DFT results

RhAl (CsCl prototype), Σ5 (310)[001] symmetric tilt GB, Co on Al site, solute coverage of one atom per 0.84 nm² by r2SCAN meta-GGA (remark: not checked against measurements) → segregation energy at the most stable site, relative to a substitutional site in bulk RhAl (negative = favorable segregation) -0.27 eV
P on Si's site with added H near the interface of nitrided SiO2 on the polar faces of 4H-SiC, 5.8 Å from interface 1 into the 4H-SiC, Si-face (0001) 4H-SiC in contact with nitrided SiO2 by HSE06 hybrid DFT (remark: one site in one model; shallow levels aren't counted; the passivant doesn't stay bonded at the defect) → stable charge state in the p-type limit (EF at the top of the 4H-SiC valence band) 2 e, stable charge state for EF at the 4H-SiC conduction band minimum 0.00 e
zinc-blende GeSi (F-43m, cubic), substitutional Pd impurity at the Ge site (PdGe) by HSE06 hybrid DFT → Pd–Si nearest-neighbour bond length for charge +1 2.37 Å, off-center displacement of Pd (charge state +1) 0.07 Å
amorphous In-Ga-Zn oxide (In:Ga:Zn = 1:4:1), O atom (bonded to 1 In, 1 Ga and 2 Zn at 1.88 to 2.42 Å), defect-free, quenched sample 3 by r2SCAN meta-GGA (remark: such values missed their lab check; a learned potential made the glass) → C_Q(¹⁷O) 4.64 MHz, EFG asymmetry parameter η 0.33
clean (-111) face of ZrO2 in the monoclinic phase, N atom (bonded to N and O) of intact adsorbed N2O, adsorption density 0.75 nm⁻² by HSE06 ΔSCF on r2SCAN+rVV10 geometries (remark: its lab check passed, but had no case like this; less sure, as electrons probably drifted into a level that the hole pulls down) → binding energy Eb of the nitrogen 1s level with respect to the vacuum level of the surface without adsorbates (calibrated to one measured line) 411.63 eV
Mo(110) with 0.5 ML O in threefold hollows, (2×1), band of the symmetric N-H stretch of weakly hydrogen-bonded NH2 bonded to two Mo (one mode per cell) at the reacting site after the step NH3 → NH2* + H* (NH3 dissociates at a bond to H), lateral cell size 1.1 nm² by r2SCAN+rVV10 (remark: such values missed their lab check in r2SCAN+rVV10; the product may have lower forms; rough for a hydrogen-bonded group) → anharmonic frequency (Morse estimate) 3214 cm-1
amorphous gallium-zinc oxide (5:1 Ga:Zn), Ga atom (bonded to 5 O; 2.66 Å from the defect) at interstitial H (charge +1; as a hydroxyl; nearest metals Ga at 2.3 Å, Ga at 2.4 Å, Ga at 2.7 Å, Ga at 2.9 Å and Ga at 3.1 Å) by r2SCAN meta-GGA (remark: such values missed their lab check; a learned potential made the glass) → quadrupole interaction constant C_Q of the ⁷¹Ga nucleus -22.6 MHz, EFG asymmetry parameter η 0.12
vapor-phase ligand redistribution YCl3 + Al(N(CH3)2)3 → Y(N(CH3)2)Cl2 + Al(N(CH3)2)2Cl by PBE0-D3(BJ)//ωB97X-D3(BJ) (remark: not checked against measurements) → ΔH_rxn at 298 K 20.8 kJ/mol